Sc4Pt2Ag3 (space group P-3m1, #164) by DFT (r2SCAN) -> states at the Fermi level 0.63 per eV per atom
In2HfI2Br4 (space group C2/m, #12) by hybrid DFT (HSE06) -> theoretical least direct gap 3.14 eV, theoretical band gap with spin-orbit coupling 2.82 eV, theoretical least direct gap with spin-orbit coupling 3.07 eV
Fe23O25 (space group P-1) by hybrid DFT (HSE06) -> theoretical band gap 1.54 eV
ordered MnTe0.5Se1.5 (space group P-3m1, #164) by r²SCAN+rVV10 -> magnetisation 0.54 T, spin polarisation at Fermi level 75 %